Simulation summary

r²SCAN run on iron monosulfide (P321, no. 150) finished: density = 4.87 g/cm^3, energy of cohesion = 4.30 eV/atom; vs measured: FeS (phase not stated): cohesive energy = 792 kJ/mol (heats of formation); FeS (troilite, P-62c): density = 4.83 g/cm³ (at STP)
r2SCAN+U run on mercury iron tungsten oxide Hg2FeWO6 (C2/m, no. 12) finished: heat of formation = -1.3 eV/atom
r2SCAN+rVV10 run on thallium gold sulfide TlAuS2 (C2/c, no. 15) finished: compression modulus = 26 GPa
r²SCAN run on Li3Ti2O5 (C2/m) finished: mean atomic volume = 9 Å³/atom
HSE06 run on B2SeS (P2/m) finished: computed E_gap = 2.7 eV
r²SCAN run on rubidium potassium oxide Rb2K4O3 (Cmcm, no. 63) finished: net magnetization = 0.0 μB/atom
r2SCAN+U run on nickel cobalt titanium oxide NiCoTi2O6 (R3, no. 146) finished: mean atomic volume = 10 Å³/atom
r2SCAN+rVV10 run on lithium gadolinium arsenide Li4GdAs2 (R-3m, no. 166) finished: computed E_gap = 0.0 eV
r²SCAN run on ScSiB (P63/mmc, no. 194), spin polarization neglected finished: density = 3.55 g/cm^3, energy of cohesion = 5.64 eV/atom, electronic density of states at the Fermi level N(EF) = 0.20 per eV per atom
r2SCAN+rVV10 run on lithium bichromate (C2, no. 5) finished: mean atomic volume = 12 Å³/atom
r²SCAN run on Zr-Co-Be compound ZrCo2Be2 (I4/mmm, no. 139) finished: density = 6.32 g/cm^3, energy relative to competing phases = 102 meV atom⁻¹, energy of cohesion = 4.73 eV/atom, electronic density of states at the Fermi level N(EF) = 0.63 per eV per atom
r2SCAN+rVV10 run on MnO4Se (P21/m, no. 11) finished: net magnetization = 0.0 μB/atom
r²SCAN run on Mn2Na4P2O (I4mm, no. 107) finished: net magnetization = 0.0 μB/atom
r²SCAN run on mercury iron oxide HgFeO3 (R-3c, no. 167) finished: largest site-resolved magnetic moment = 3.26 μB, volume magnetization μ0M = 0.86 T, magnitude of the spin polarisation of the Fermi-level density of states = 95 %
r2SCAN+rVV10 run on NbTe2I2 (P-1) finished: mean atomic volume = 34 Å³/atom
r2SCAN+U run on Ba2NiF6 (I4/mmm) finished: computed Eg (direct) = 5.10 eV
r2SCAN+rVV10 run on double perovskite MoMgBa2O6 finished: mean atomic volume = 13 Å³/atom
rev-vdW-DF2 run on potassium gold telluride KAuTe (P63/mmc, no. 194) finished: net magnetization = 0.0 μB/atom
PBE run on Sm-Tl compound Sm3Tl4 (R-3, no. 148) finished: mean atomic volume = 29 Å³/atom
r²SCAN run on Gd-Ir-Cu-Zn compound Gd2Ir6Cu6Zn5 (R-3m, no. 166) finished: compression modulus = 158 GPa
rev-vdW-DF2 run on Lu4CO2Se2 (R-3m, no. 166) finished: density = 9.62 g/cm^3
r2SCAN+U run on CrSbF8 (C2/c, no. 15) finished: density = 3.14 g/cm^3, energy relative to competing phases = 29 meV atom⁻¹
r2SCAN+rVV10 run on TiV2Cl6 (C2/m) finished: mean atomic volume = 21 Å³/atom
rev-vdW-DF2 run on SnK2GeF6 (R3, no. 146) finished: heat of formation = -2.5 eV/atom
r2SCAN+D4 run on thiocyanogen (C2/c, no. 15) finished: density = 1.75 g/cm^3, energy relative to competing phases = 565 meV atom⁻¹
r²SCAN run on Fe7RhN (P4/mmm) finished: net magnetization = 2.4 μB/atom
r2SCAN+rVV10 run on CoSI (F-43m, no. 216) finished: net magnetization = 0.0 μB/atom
r²SCAN run on half-Heusler PbAuGd finished: density = 11.65 g/cm^3, energy of cohesion = 4.21 eV/atom, electronic density of states at the Fermi level N(EF) = 0.022 per eV per atom
PBE+D3 run on CNSeCl (Pnma) finished: net magnetization = 0.0 μB/atom
PBE run on α-cristobalite aluminium orthophosphate finished: density = 2.14 g/cm^3, energy relative to competing phases = -96 meV atom⁻¹, energy of cohesion = 5.86 eV/atom; vs measured: density = 2.28 g/cm³ (orthorhombic (pseudotetragonal), calculated from X-ray cell)
r2SCAN+U+rVV10 run on FeCl3 (R-3c) finished: density = 3.19 g/cm^3; vs measured: FeCl3 (molysite, R-3): density = 2.9 g/cm³ (measured specific gravity)
HSEsol run on potassium sodium sulfide K5NaS3 (P3m1, no. 156) finished: heat of formation = -1.1 eV/atom